First-principles data

When the Se-O pair (Se$_\text{Si}$–O$_\text{i}$) in c-silicon (charge +1, spin 1/2, about Cs symmetry, nucleus: Si with 3 Si at 2.34 Å and 1 Se at 2.43 Å, 4.22 Å from the atom with the most spin) is calculated with PBEsol on HSE06 geometries (remark: probably depends on the cell's size; the isotropic part lacks core polarization), the ²⁹Si isotropic hf coupling (A$_{xx}$ + A$_{yy}$ + A$_{zz}$)/3 is -5.67 MHz and the anisotropic part b of the silicon-29 hyperfine interaction (where A∥ = a + 2b) is -5.78 MHz. We ran PBEsol on HSE06 geometries on vanadium at the Si position neighboring F at an interstitial site in 4H-silicon carbide (4H polytype, charge -2, spin 1, on the hexagonal site of Si, about Cs symmetry, nucleus: Si with 4 C at 1.82 to 1.90 Å, 3.11 Å from the atom with the most spin, mean of 2 alike) (remark: the isotropic part lacks core polarization) and found that its ²⁹Si isotropic hf coupling (A$_{xx}$ + A$_{yy}$ + A$_{zz}$)/3 is -15.5 MHz and its anisotropic part b of the silicon-29 hyperfine interaction (where A∥ = a + 2b) is -0.55 MHz.